DFT results

Task: estimate the MACE-MPA-0 (machine-learned potential) result for a cubic ScZrRuFe(110) slab (F-43m, #216) (11.1 Å thin film).
Answer: surface energy per unit area 1.72 J/m2

Task: estimate the BEEF-vdW result for an orthorhombic V5Mn6Ge(010) slab (Cmmm, #65) (12.0 Å thin film) (remark: doubtful: it includes the strain energy of another functional's geometry).
Answer: surface energy per unit area 2.64 J/m2

Task: estimate the HSE06 result for a tetragonal Fr2WOCl5(100) slab (I4mm, #107) (10.7 Å thin film) (remark: doubtful: it includes the strain energy of another functional's geometry).
Answer: surface energy per unit area 0.08 J/m2

Q: What does HSEsol give for a tetragonal WZnAl2(100) slab (I-4m2, #119) (7.4 Å thin film) (remark: doubtful: it includes the strain energy of another functional's geometry)?
A: The surface energy per unit area is 2.58 J/m2.

Task: estimate the r²SCAN+rVV10 result for a tetragonal Ag2GaBS4(100) slab (I-4, #82) (8.2 Å thin film).
Answer: surface energy per unit area 0.82 J/m2

Q: What does WC give for a monoclinic La5Pt2(001) slab (C2/c, #15) (7.2 Å thin film) (remark: doubtful: it includes the strain energy of another functional's geometry)?
A: The surface energy per unit area is 1.11 J/m2.

Q: What does PBEsol+SOC give for a NaCl-type neptunium monosulfide(001) slab (10.8 Å thin film)?
A: The surface energy per unit area is 1.20 J/m2.

Task: estimate the PBEsol result for a trigonal Pu2TaRh9(0001) slab (P-3m1, #164) (20.4 Å thin film).
Answer: surface energy per unit area 2.03 J/m2

Q: What does r2SCAN give for an orthorhombic CaTiN2(100) slab (Pmmn, #59) (5.4 Å thin film)?
A: The surface energy per unit area is 1.45 J/m2.

Task: estimate the PBEsol result for the (001) surface of GdRu4Sn6 (I-42m) (9.8 Å film).
Answer: surface energy per unit area 1.61 J/m2

Q: What does PBEsol give for a monoclinic Cu2CdSiSe3Te(010) slab (Cm, #8) (8.2 Å thin film)?
A: The surface energy per unit area is 0.48 J/m2.

Q: What does r2SCAN give for the (010) surface of ZrVS4 (Pc) (6.0 Å film)?
A: The surface energy per unit area is 0.28 J/m2.

Task: estimate the mBEEF result for a rhombohedral InSnSb(11-20) slab (R3m, #160) (4.2 Å thin film) (remark: doubtful: it includes the strain energy of another functional's geometry).
Answer: surface energy per unit area 0.35 J/m2

Q: What does HSE06 give for a tetragonal Pd7CuAs2(100) slab (I4/mmm, #139) (7.9 Å thin film) (remark: doubtful: it includes the strain energy of another functional's geometry)?
A: The surface energy per unit area is 1.09 J/m2.

Q: What does LDA give for a tetragonal BaBiS2F(100) slab (P4/nmm, #129) (10.5 Å thin film) (remark: doubtful: it includes the strain energy of another functional's geometry)?
A: The surface energy per unit area is 0.65 J/m2.

Q: What does PBEsol give for a monoclinic In4AlP2Sb3(100) slab (C2, #5) (14.6 Å thin film)?
A: The surface energy per unit area is 0.68 J/m2.

Task: estimate the r²SCAN+rVV10 result for the (100) surface of Pb3Sn2Se5 (Immm) (8.5 Å film).
Answer: surface energy per unit area 0.38 J/m2

Task: estimate the HSE06 result for a tetragonal Ba3Sr4(101) slab (I4/mmm, #139) (14.2 Å thin film) (remark: doubtful: it includes the strain energy of another functional's geometry).
Answer: surface energy per unit area 0.33 J/m2

Q: What does MACE-MPA-0 (machine-learned potential) give for the (100) surface of SrIrBN (P4/nmm) (5.6 Å film)?
A: The surface energy per unit area is 1.54 J/m2.

Q: What does PBEsol give for a trigonal SrPb2Te3(11-20) slab (P-3m1, #164) (6.9 Å thin film)?
A: The surface energy per unit area is 0.56 J/m2.

Q: What does PBEsol give for an orthorhombic TaWMo4(100) slab (Cmmm, #65) (6.7 Å thin film)?
A: The surface energy per unit area is 3.32 J/m2.

Q: What does r2SCAN give for a tetragonal Sr4Mg3(101) slab (I4/mmm, #139) (8.1 Å thin film)?
A: The surface energy per unit area is 0.52 J/m2.

Q: What does WC give for a monoclinic VAu(010) slab (P21/m, #11) (5.5 Å thin film)?
A: The surface energy per unit area is 1.77 J/m2.

Task: estimate the rev-vdW-DF2 result for a trigonal InAl2PSb2(11-20) slab (P3m1, #156) (10.7 Å thin film) (remark: doubtful: it includes the strain energy of another functional's geometry).
Answer: surface energy per unit area 0.49 J/m2